Task: estimate the SevenNet-l3i5 (machine-learned potential) result for gamma-MgH2 (space group Pbcn) (-2% biaxial strain in the (001) plane).
Answer: energy relative to the unstrained cell 2.235 meV/atom and mean in-plane stress, positive in tension -1.834 GPa

Task: estimate the SevenNet-l3i5 (machine-learned potential) result for YSc<sub>2</sub>GaN<sub>4</sub> (space group I4/mmm) (biaxially strained by -3% in the (100) plane, cell otherwise fixed).
Answer: energy relative to the unstrained cell 36.33 meV/atom and mean in-plane stress, positive in tension -17.54 GPa

Q: What does SevenNet-l3i5 (machine-learned potential) give for Zr<sub>6</sub>AlSb (space group C2/m) (biaxially strained by -2% in the (001) plane)?
A: The energy relative to the unstrained cell is 4.424 meV/atom and the mean in-plane stress, positive in tension is -1.601 GPa.

Q: What does r2SCAN give for YAlO<sub>3</sub> (yttrium monoaluminate) (space group R32) (biaxially strained by +1% in the (0001) plane)?
A: The energy relative to the unstrained cell is 2.397 meV/atom and the mean in-plane stress, positive in tension is 3.594 GPa.

Task: estimate the PBE result for Pb<sub>2</sub>HfTiO<sub>6</sub> (space group I4/m) (biaxially strained by +1.6% in the (001) plane, cell otherwise fixed).
Answer: energy relative to the unstrained cell 7.655 meV/atom and mean in-plane stress, positive in tension 5.542 GPa

Task: estimate the PBEsol result for 6H-carborundum (space group P6<sub>3</sub>mc) (biaxially strained by -2% in the (0001) plane) (remark: doubtful).
Answer: energy relative to the unstrained cell 16.22 meV/atom

Task: estimate the PET-OMat-S (machine-learned potential) result for AgAl (space group P-6m2) (biaxially strained by +1.6% in the (0001) plane).
Answer: energy relative to the unstrained cell 3.241 meV/atom and mean in-plane stress, positive in tension 1.894 GPa

Task: estimate the MACE-MPA-0 (machine-learned potential) result for LaLuTa<sub>2</sub>O<sub>8</sub> (space group C2) (biaxially strained by -3.6% in the (100) plane).
Answer: energy relative to the unstrained cell 29.69 meV/atom and mean in-plane stress, positive in tension -10.96 GPa

Q: What does LDA give for W<sub>2</sub>ReO<sub>9</sub> (space group Cmmm) (ε = +1.5% along [100], all other strain components zero)?
A: The energy relative to the unstrained cell is 4.189 meV/atom and the uniaxial stress, positive in tension is 6.604 GPa.

Task: estimate the PBE result for MgCd<sub>2</sub>ZnO<sub>4</sub> (space group P3m1) (biaxially strained by -1.2% in the (10-10) plane).
Answer: energy relative to the unstrained cell 1.616 meV/atom and mean in-plane stress, positive in tension -1.537 GPa

Q: What does PBE give for NaAgClBr (space group R3m) (biaxially strained by +2% in the (0001) plane)?
A: The energy relative to the unstrained cell is 2.115 meV/atom and the mean in-plane stress, positive in tension is 0.750 GPa.

Task: estimate the MACE-MPA-0 (machine-learned potential) result for tetragonal yttrium oxide chloride (space group P4/nmm) (biaxially strained by +3% in the (001) plane, cell otherwise fixed).
Answer: energy relative to the unstrained cell 18.08 meV/atom and mean in-plane stress, positive in tension 5.286 GPa